Compound & Symmetry & Case & Theory & Result & expt. \\
\hline
monoclinic Cu4 Pd1 & C2/m, #12 & - & DFT (r2SCAN) & cell parameter a 8.146 Å; b-axis length 3.672 Å; cell length c 5.756 Å & - \\
rhombohedral Al4 In1 P4 Sb1 & R3m, #160 & - & DFT (r2SCAN) & cell parameter a 4.028 Å; cell length c 49.44 Å & - \\
hexagonal As1 Be1 Na1 & P6$_{3}$/mmc, #194 & Pb atom occupying a Na lattice site, 1 in 8 & DFT (r2SCAN) & cell parameter a 3.817 Å; cell length c 9.070 Å; doped-site bond distance d$_{avg}$, averaged over the 12 nearest neighbours 3.200 Å; volumetric strain based on volume per atom 2.183 % & - \\
tetragonal Ge1 Lu2 Te1 & I$\bar{4}$2d, #122 & - & hybrid DFT (HSE06) & cell parameter a 6.587 Å; cell length c 13.34 Å; ρ 6.316 g/cm³; avg. NN distance r$_{NN}$ 2.797 Å; avg. distance from Ge to its 4 NNs 2.723 Å & - \\
orthorhombic In2 Ni1 Sc2 Sn4 & Cmmm, #65 & - & DFT (r2SCAN) & cell parameter a 4.251 Å; b-axis length 21.97 Å; cell length c 4.275 Å; ρ 7.096 g/cm³; avg. NN distance r$_{NN}$ 2.816 Å; shortest nearest-neighbor distance 2.658 Å & - \\
triclinic Fe4 Pd1 Pt3 & P$\bar{1}$, #2 & - & DFT (r2SCAN) & cell parameter a 3.881 Å; b-axis length 4.607 Å; cell length c 7.137 Å; ρ 13.70 g/cm³; avg. NN distance r$_{NN}$ 2.651 Å; avg. distance from Pd to its 12 NNs 2.700 Å & - \\
orthorhombic Pd4 Si1 Sr1 & Pmma, #51 & Ba atom occupying a Sr lattice site, 1 in 4 & DFT (r2SCAN) & cell parameter a 7.894 Å; b-axis length 3.847 Å; cell length c 7.236 Å; doped-site bond distance d$_{avg}$, averaged over the 13 nearest neighbours 3.302 Å; volumetric strain based on volume per atom 1.670 % & - \\
1T-NbSe$_{2}$ & - & - & r2SCAN+rVV10 & cell parameter a 3.489 Å; cell length c 6.269 Å & a = 3.53, c = 6.29 Å (1T) \\